When loss of one H atom from adsorbed CH3CHCH to the surface, forming CH2CHCH* and H*, on Si-terminated MoSi2(112) in the tetragonal phase is calculated with rev-vdW-DF2, the breaking C-H bond distance at the TS is 1.58 Å, the imaginary frequency of the transition state (magnitude, rigid slab) is 767 cm-1, the Q_ads^TS (Bader, net) is -1.18 e and the zero-point energy correction to the forward activation energy is -0.15 eV.
When the gas-phase dissociative ionization e⁻ + dmap → (CH3)2NCH2C(O)CH3 + H⁺ + 2 e⁻ (parent molecule: 1-dimethylamino-2-propoxyl radical) is calculated with r2SCAN-D4//ωB97X-D3(BJ) (remark: not checked against measurements), the thermochemical threshold Eth(0 K) is 14.54 eV.